compound & symmetry & method & heat of formation [eV per atom] \\
\hline
Cu7Ni & No. 225 & hybrid DFT (HSE06) & 0.03 \\
Rh3W & No. 194 & RPA@r2SCAN & -0.29 \\